DFT results

1. Y$_{6}$P$_{3}$SeS$_{2}$ (C2/m): r²SCAN L* (CIELAB colour) 42, a* value -10, b* coordinate in CIELAB colour space -21, CIE 1976 a,b chroma 24
2. AuNi$_{2}$Nb$_{2}$ (P4/mbm): r²SCAN L* (CIELAB colour) 79, a* value -4, b* coordinate in CIELAB colour space -2, CIE 1976 a,b chroma 4
3. GaRhRuY$_{2}$ (Imm2): r²SCAN L* (CIELAB colour) 74, a* value 4, b* coordinate in CIELAB colour space -4, CIE 1976 a,b chroma 6
4. ordered ScRh$_{2}$Ge$_{0.5}$Si$_{0.5}$ (Amm2): r²SCAN L* (CIELAB colour) 74, a* value 1, b* coordinate in CIELAB colour space 5, CIE 1976 a,b chroma 5
5. Sn$_{4}$Ga$_{4}$In$_{3}$ (Amm2): r²SCAN L* (CIELAB colour) 95, a* value 0.00, b* coordinate in CIELAB colour space 0.00, CIE 1976 a,b chroma 0.00
6. Cu$_{2}$NiLa$_{2}$ (C2/m): r²SCAN L* (CIELAB colour) 80, a* value 2, b* coordinate in CIELAB colour space 4, CIE 1976 a,b chroma 4
7. PtRu (Pmmn): r²SCAN L* (CIELAB colour) 91, a* value 1, b* coordinate in CIELAB colour space 1, CIE 1976 a,b chroma 1
8. YAg5Zn2 (Immm): r²SCAN L* (CIELAB colour) 88, a* value -1, b* coordinate in CIELAB colour space 12, CIE 1976 a,b chroma 12
9. Sc2ZnIn (P4/mmm): r²SCAN L* (CIELAB colour) 78, a* value 0.00, b* coordinate in CIELAB colour space 4, CIE 1976 a,b chroma 4
10. Y3Mg3Pd2Ga (P-62m): r²SCAN L* (CIELAB colour) 82, a* value -3, b* coordinate in CIELAB colour space 6, CIE 1976 a,b chroma 7
11. ordered IrGa$_{0.2}$Al$_{0.8}$ (P4/mmm): r²SCAN L* (CIELAB colour) 72, a* value 2, b* coordinate in CIELAB colour space 3, CIE 1976 a,b chroma 4
12. Ga$_{4}$Au$_{3}$Sr (P4/mmm): r²SCAN L* (CIELAB colour) 87, a* value 0.00, b* coordinate in CIELAB colour space 6, CIE 1976 a,b chroma 6
13. ordered Ni$_{3}$As$_{0.5}$P$_{0.5}$ (Amm2): r²SCAN L* (CIELAB colour) 76, a* value 1, b* coordinate in CIELAB colour space 4, CIE 1976 a,b chroma 5
14. Ru$_{5}$Zr$_{3}$Si$_{2}$ (P4/mbm): r²SCAN L* (CIELAB colour) 78, a* value 1, b* coordinate in CIELAB colour space 0.00, CIE 1976 a,b chroma 1
15. ZnZr$_{4}$O$_{2}$ (Cmcm): r²SCAN L* (CIELAB colour) 77, a* value 0.00, b* coordinate in CIELAB colour space 1, CIE 1976 a,b chroma 1
16. Y$_{5}$SbSe$_{4}$ (Immm): r²SCAN+rVV10 L* (CIELAB colour) 51, a* value 26, b* coordinate in CIELAB colour space 3, CIE 1976 a,b chroma 26
17. V$_{2}$GeC (P6$_{3}$/mmc): r²SCAN L* (CIELAB colour) 76, a* value 5, b* coordinate in CIELAB colour space 6, CIE 1976 a,b chroma 8
18. BiGa$_{3}$Pt$_{4}$Ba$_{2}$ (P$\bar{4}$m2): r²SCAN L* (CIELAB colour) 83, a* value -2, b* coordinate in CIELAB colour space 14, CIE 1976 a,b chroma 14
19. Pd2AuTe3 (P-3m1): r²SCAN L* (CIELAB colour) 86, a* value 0.00, b* coordinate in CIELAB colour space 0.00, CIE 1976 a,b chroma 1
20. ScAs (P63/mmc): r²SCAN L* (CIELAB colour) 69, a* value 0.00, b* coordinate in CIELAB colour space -1, CIE 1976 a,b chroma 1
21. Y$_{2}$CaGeC (P4/mmm): r²SCAN L* (CIELAB colour) 70, a* value 1, b* coordinate in CIELAB colour space 2, CIE 1976 a,b chroma 2
22. Ga$_{2}$AgMg (C2/c): r²SCAN L* (CIELAB colour) 90, a* value 1, b* coordinate in CIELAB colour space 0.00, CIE 1976 a,b chroma 1
23. ScNb3Sn2C2 (P3m1): r²SCAN L* (CIELAB colour) 75, a* value 2, b* coordinate in CIELAB colour space 2, CIE 1976 a,b chroma 3
24. Cu$_{13}$Ge$_{3}$MoS$_{16}$ (P$\bar{4}$3n): r²SCAN L* (CIELAB colour) 65, a* value -4, b* coordinate in CIELAB colour space 11, CIE 1976 a,b chroma 12
25. IrFe$_{3}$Hf$_{2}$ (R$\bar{3}$m): r²SCAN L* (CIELAB colour) 81, a* value 3, b* coordinate in CIELAB colour space 4, CIE 1976 a,b chroma 5
26. GaZr$_{2}$ScC (P4/mmm): r²SCAN L* (CIELAB colour) 78, a* value -2, b* coordinate in CIELAB colour space -5, CIE 1976 a,b chroma 5
27. La2TaRh3Ge4 (P-4m2): r²SCAN L* (CIELAB colour) 75, a* value 1, b* coordinate in CIELAB colour space 3, CIE 1976 a,b chroma 3
28. B2 PbSe: r²SCAN+rVV10 L* (CIELAB colour) 76, a* value -5, b* coordinate in CIELAB colour space -2, CIE 1976 a,b chroma 5
29. Ti$_{5}$P$_{2}$ (C2/c): r²SCAN L* (CIELAB colour) 80, a* value 0.00, b* coordinate in CIELAB colour space 3, CIE 1976 a,b chroma 3
30. NbTe2 (R3m): r²SCAN+rVV10 L* (CIELAB colour) 69, a* value -4, b* coordinate in CIELAB colour space 3, CIE 1976 a,b chroma 5
31. PtRuMg$_{4}$La$_{2}$ (Amm2): r²SCAN L* (CIELAB colour) 78, a* value 0.00, b* coordinate in CIELAB colour space -1, CIE 1976 a,b chroma 1
32. CuTi$_{3}$O (Cmcm): r²SCAN L* (CIELAB colour) 78, a* value 2, b* coordinate in CIELAB colour space 2, CIE 1976 a,b chroma 3